We ran WC on beta-Si3N4 (input structure in space group P63/m) (remark: doubtful: it includes the strain energy of another functional's geometry) and found that its ΔE (vs. I-43d phase) is -84.25 meV atom⁻¹. We ran r2SCAN+D3(BJ) on Cd4Se2STe [Pmm2, #25] and found that its me* is 0.10 mₑ. When WCu5 [R-3c, #167] is calculated with r2SCAN meta-GGA, the calculated E_gap is 0.0 eV. We ran SevenNet-0 (machine-learned potential) on Ba2FeNbO6 [Amm2] (+0.8% biaxial strain in the (001) plane) and found that its strain energy is 1.360 meV atom⁻¹ and its ⟨σ∥⟩ (tension positive) is 1.918 GPa. When Al2Ru [Fm-3m, #225] is calculated with DFT (PBE), the E_f is -0.3 eV atom⁻¹. When HfZrSi2O8 [I-4, #82] (fixed HfZrGe2O8 cell) is calculated with HSE06 hybrid DFT, the calculated E_gap is 5.7 eV. We ran DFT (PBE) on Fe2CoPt [R3m] and found that its magnetic moment per atom is 1.9 μ_B/atom. When NbWO4 [Cmmm, #65] (uniaxial strain ∥ [100]: -1.5%) is calculated with DFT (PBEsol), the a-axis lattice constant is 6.878 Å, the lattice parameter b is 7.035 Å, the lattice constant c is 2.786 Å, the crystal density is 8.397 g/cm3, the avg. NN distance rNN is 1.983 Å and the minimum first-shell coordination distance d_min of W is 1.938 Å. We ran DFT (PBE) on GaAl2N3 [Cm, #8] (Cm atomic arrangement with 39% mixed pairs) (remark: doubtful: it includes the strain energy of another functional's geometry) and found that its energy measured from that of the Cm ordering with an unlike-pair fraction of 44% is 1.399 meV atom⁻¹. When RuCu2Al6 [Cmcm, #63] is calculated with r2SCAN meta-GGA (remark: doubtful: it includes the strain energy of another functional's geometry), the E_f is -0.3 eV atom⁻¹. We ran DFT (PBEsol) on Li2NiHfS4 [P2/m, #10] and found that its E_f is -1.2 eV atom⁻¹. When Nb2CrN3 [Immm, #71] is calculated with r2SCAN+rVV10, the magnetic moment per atom is 0.5 μ_B/atom. We ran EAM (force field) on CoNi3Cu8 [Pm-3m] (-2.4% biaxial strain in the (110) plane) and found that its strain energy is -5.508 meV atom⁻¹ and its ⟨σ∥⟩ (tension positive) is 0.826 GPa. We ran DFT (PBEsol) on La2RuAlO6 [P4/mmm, #123] (at 4.5 GPa) and found that its mean atomic volume is 11 Å3/atom. In the lab, SiC (4H, P63mc) shows a static permittivity of 10 (298 K, undoped). We ran DFT (PBE) on 4H-SiC [P63mc] (+2% uniaxial strain along [0001]) and found that its static k value is 11. We ran r2SCAN meta-GGA on Ge2PbC3 [P3m1, #156] and found that its mean atomic volume is 14 Å3/atom.